| crystal | system | functional | max. stable charge state q [e] | minimum stable charge state [e] |
|---|---|---|---|---|
| MgAl2O4 spinel | As on the Mg site | DD-RSH-CAM | 3 | -1 |